B1 Fe4 Y1 in P6/mmm / r2SCAN / E_form -0.16 eV/atom
B1 H1 O2 in P2₁2₁2₁ / r2SCAN+rVV10 / E_form -2.02 eV/atom; vs experiment: B1 H1 O2 (phase not stated): formation enthalpy = -794.25 kJ/mol (298.15 K)
Au2 O3 S1 Se3 in P1 / r2SCAN+rVV10 / E_form -0.56 eV/atom
Hf1 O4 Zn2 in C2/m / r2SCAN / E_form -2.52 eV/atom
F7 Fe1 Se1 in R3c / r2SCAN+U+rVV10 / E_form -2.13 eV/atom
Ru3Se5F2 in Pca21 / r2SCAN+rVV10 / E_form -0.85 eV/atom
B1 Fe1 Mn1 in C2/m / r2SCAN / E_form -0.23 eV/atom
Mn3 Mo1 Nb1 P5 in R3m / r2SCAN+rVV10 / E_form -0.65 eV/atom
Al2 Ca1 S6 Ta1 in P1 / r2SCAN / E_form -1.45 eV/atom
ZrNbWN5 in Pnma / r2SCAN / E_form -0.99 eV/atom
Cu3NbS4 in I-4 / r2SCAN / E_form -0.63 eV/atom
CaPbSb2O8 in P-1 / r2SCAN / E_form -1.74 eV/atom
Co1 Hf2 P4 Sr1 in R3m / r2SCAN / E_form -1.10 eV/atom
Se5 W1 in P2₁ / r2SCAN+rVV10 / E_form -0.28 eV/atom
YNb3C3 in Cm / PBEsol / E_form -0.58 eV/atom
Ba1 O3 V1 in I4/mmm / r2SCANh / E_form -2.99 eV/atom